crystal; case; theory; remark; result
α-cristobalite SiO2(101) with 4.9 single silanols per nm²; reaction O-H* + Sb(OEt)3 → O-Sb(OEt)2* + EtOH (first ligand exchange), 1.63 nm² cell; ωB97M-V//r2SCAN+rVV10; not checked against measurements; "E_ads of the unreacted molecule (negative = bound) -1.31 eV; energy change on going from the separated reactants to the separated products -0.78 eV; energy change from the separated reactants to the separated products, at the energetically preferred site found -1.02 eV; energy of reaction from isolated reactants to adsorbed products, before any product desorbs -1.64 eV; E_des of the gaseous product 0.86 eV"
(2×1)-reconstructed Si(100) surface with each dimer atom capped by a single H; "etch step H2O2(g) → H2O (near the surface, with no covalent bond to it) + O (on the site's own Si and its neighbour Si), with the surface's Si-Si parted (the first reaction of H2O2 near the Si-O back bond of (*O)(*Si)(*SiH)SiH; O inserted in one of its back bonds), A_cell = 1.18 nm²"; HSE06-D3(BJ)//r2SCAN+rVV10 with a ωB97M-V cluster correction; not checked against measurements; "adsorption energy ΔE_ads of the unreacted species (more negative = more strongly bound) -0.34 eV; energy of reaction (infinitely separated reactants to product) -5.92 eV"